At the HSE06 level, Pd$_\text{C}$ in cubic diamond (C) (charge -1, spin 3/2, about Td symmetry, nucleus: C with 4 C at 1.54 Å, 4.62 Å from the atom with the most spin, mean of 4 alike) shows a ¹³C isotropic hyperfine parameter a$_{iso}$ of 1.59 MHz, an axial component b of the carbon-13 hyperfine tensor (A∥ = a + 2b) of 0.12 MHz, an atomic spin population (Voronoi partitioning) of 0.002 electrons, a site-projected net spin of s character (PAW sphere) of 0.001 electrons and an atomic p spin population ρ$_{p}$ (PAW sphere) of 0.001 electrons.